Calculated properties

Formula  Case  Theory  Remark  Arrhenius activation energy of the reaction from the adsorbed state (250 °C) [eV]  Log10 of the rate constant of the reaction from the adsorbed state in s⁻¹ (250 °C)  Log10 of the reverse rate constant in s⁻¹ (250 °C)  Log10 of the reaction probability per collision (250 °C)
amorphous SiO<sub>2</sub> surface with an OH density of 4.1 nm⁻²  reaction O-H* + HfI4 → O-HfI3* + HI at a full inhibitor layer of trimethoxy(propyl)silane (bound by Si(nPr)(OMe)3 + H* → SiC5H13O2* + CH4O; 2.8 per nm²), 1.45 nm² supercell, gas pressure 10 Pa  transition-state theory on rev-vdW-DF2//r2SCAN+rVV10  not checked against measurements; one patch of a glass that a learned potential made; the slab has a lower form; with estimated vibrations  1.93  -5.6  12.4  -20.1